Calculations on one He atom in amorphous SiCN:H dielectric whose H atomic fraction is 21% (represented by Si₄₆N₃₂C₂₆H₂₈) (at rest in the lowest-energy site of one cell, centered 2.52 Å from the nearest atom of the pristine glass, shortest contact He–H 2.52 Å) with r2SCAN+rVV10 (remark: the glass is a bond-switching model) yield a harmonic wavenumber of the guest with the glass held still (highest mode) of 180 cm-1 and a harmonic wavenumber of the guest with the glass held still (2nd highest mode) of 70 cm-1.
With r2SCAN+rVV10, we obtain for one NH3 molecule in borophosphosilicate glass (BPSG) with 3 B and 2 P atoms per 14 Si atoms (Si₂₈B₆P₄O₇₅ cell) (at rest in the lowest-energy site of one cell, centered 2.18 Å from the nearest atom of the pristine glass, shortest contact N–B 1.67 Å) (remark: the glass is a bond-switching model) a harmonic wavenumber of the guest with the glass held still (highest mode) of 3530 cm-1, a harmonic wavenumber of the guest with the glass held still (2nd highest mode) of 3480 cm-1, a harmonic wavenumber of the guest with the glass held still (3rd highest mode) of 3390 cm-1, a harmonic wavenumber of the guest with the glass held still (4th highest mode) of 1630 cm-1, a harmonic wavenumber of the guest with the glass held still (5th highest mode) of 1600 cm-1 and a harmonic wavenumber of the guest with the glass held still (6th highest mode) of 1360 cm-1.
With r2SCAN+rVV10, we obtain for one CO2 molecule in amorphous organosilica (SiCOH) with a quarter of its siloxane linkages replaced by Si-CH₂-Si (represented by Si₃₂C₁₆O₄₈H₃₂) (at rest in the lowest-energy site of one cell, centered 2.94 Å from the nearest atom of the pristine glass, shortest contact O–H 2.75 Å) (remark: the glass is a bond-switching model) a harmonic wavenumber of the guest with the glass held still (highest mode) of 2410 cm-1, a harmonic wavenumber of the guest with the glass held still (2nd highest mode) of 1350 cm-1, a harmonic wavenumber of the guest with the glass held still (3rd highest mode) of 640 cm-1, a harmonic wavenumber of the guest with the glass held still (4th highest mode) of 640 cm-1, a harmonic wavenumber of the guest with the glass held still (5th highest mode) of 90 cm-1 and a harmonic wavenumber of the guest with the glass held still (6th highest mode) of 80 cm-1.
Calculations on one triplet O2 molecule in a-SiN:H ([H] = 20 at.%, cell composition Si₄₄N₆₂H₂₆) (at rest in the lowest-energy site of one cell, centered 2.55 Å from the nearest atom of the pristine glass, shortest contact O–H 2.61 Å) with r2SCAN+rVV10 (remark: the glass is a bond-switching model; the search can miss sites where the gas takes an electron or reacts) yield a harmonic wavenumber of the guest with the glass held still (highest mode) of 1620 cm-1, a harmonic wavenumber of the guest with the glass held still (2nd highest mode) of 90 cm-1, a harmonic wavenumber of the guest with the glass held still (3rd highest mode) of 70 cm-1, a harmonic wavenumber of the guest with the glass held still (4th highest mode) of 50 cm-1 and a harmonic wavenumber of the guest with the glass held still (5th highest mode) of 40 cm-1.
With r2SCAN+rVV10, we obtain for one triplet O2 molecule in densified SiO₂ glass (at rest in the lowest-energy site of one cell, centered 2.57 Å from the nearest atom of the pristine glass, shortest O–O contact 2.79 Å) (remark: the glass is a bond-switching model; the search can miss sites where the gas takes an electron or reacts) a harmonic wavenumber of the guest with the glass held still (highest mode) of 1630 cm-1, a harmonic wavenumber of the guest with the glass held still (2nd highest mode) of 170 cm-1, a harmonic wavenumber of the guest with the glass held still (3rd highest mode) of 160 cm-1, a harmonic wavenumber of the guest with the glass held still (4th highest mode) of 140 cm-1, a harmonic wavenumber of the guest with the glass held still (5th highest mode) of 120 cm-1 and a harmonic wavenumber of the guest with the glass held still (6th highest mode) of 60 cm-1.
With r2SCAN+rVV10, we obtain for one triplet O2 molecule in PSG with a 1:8 P:Si atomic ratio (modeled as Si₃₂P₄O₇₄) (at one cell's bottleneck, in a ring of 9 Si, 1 P and 10 O atoms, centred 1.44 Å from the nearest atom of the undisturbed glass, closest contact O to O 2.55 Å, at the transition state) (remark: the glass is a bond-switching model; the search can miss sites where the gas takes an electron or reacts) a harmonic wavenumber of the guest with the glass held still (highest mode) of 1640 cm-1, a harmonic wavenumber of the guest with the glass held still (2nd highest mode) of 250 cm-1, a harmonic wavenumber of the guest with the glass held still (3rd highest mode) of 230 cm-1, a harmonic wavenumber of the guest with the glass held still (4th highest mode) of 190 cm-1 and a harmonic wavenumber of the guest with the glass held still (5th highest mode) of 100 cm-1.
Calculations on one HF molecule in Si₄₀C₄₄H₆₀ model of a-SiC:H at 42 at% H (saddle-point configuration at the limiting constriction of one cell, centered 1.13 Å from the nearest atom of the unperturbed glass matrix, minimum contact distance 1.68 Å (H to H)) with r2SCAN+rVV10 (remark: the glass is a bond-switching model) yield a harmonic wavenumber of the guest with the glass held still (highest mode) of 3700 cm-1, a harmonic wavenumber of the guest with the glass held still (2nd highest mode) of 450 cm-1, a harmonic wavenumber of the guest with the glass held still (3rd highest mode) of 380 cm-1, a harmonic wavenumber of the guest with the glass held still (4th highest mode) of 260 cm-1 and a harmonic wavenumber of the guest with the glass held still (5th highest mode) of 230 cm-1.
Calculations on one HCl molecule in a-C:H with a hydrogen content of 36 at.% (simulation cell C₉₆H₅₄) (at rest in the lowest-energy site of one cell, centered 2.66 Å from the nearest atom of the pristine glass, shortest contact H–C 1.99 Å) with r2SCAN+rVV10 (remark: the glass is a bond-switching model; for the intact gas, which may also react with the glass) yield a harmonic wavenumber of the guest with the glass held still (highest mode) of 2300 cm-1, a harmonic wavenumber of the guest with the glass held still (2nd highest mode) of 590 cm-1, a harmonic wavenumber of the guest with the glass held still (3rd highest mode) of 440 cm-1, a harmonic wavenumber of the guest with the glass held still (4th highest mode) of 130 cm-1, a harmonic wavenumber of the guest with the glass held still (5th highest mode) of 90 cm-1 and a harmonic wavenumber of the guest with the glass held still (6th highest mode) of 40 cm-1.